Simulation summary

Within PBEsol, InTiN2 in R-3m is found to have a magnetic moment of 0.00 μB/atom.

Within r²SCAN, Sc$_{12}$Co$_6$Al(310) in Im$\bar{3}$, #204 is found to have a vacuum work function of 3.50 eV.

scheelite-type LiBiF$_4$ was studied in PBE0, of the electrons alone, at long wavelengths, where its optical anisotropy Δn equals 0.076 and its index of refraction (n) equals 1.633.

Within r²SCAN, harmonic, La2GdO3 in P-3m1 is found to have a highest phonon frequency calculated with r2SCAN of 371 1/cm, a lowest wavenumber of the cell-doubling phonons calculated with r2SCAN (negative if imaginary) of 56 1/cm, a r2SCAN first phonon gap ω$_{top}$/ω$_{bottom}$ (no gap = 1) of 1.58 and a volumetric lattice heat capacity C$_V$/V at 298 K from r2SCAN harmonic phonons of 2.287 MJ/(m³·K).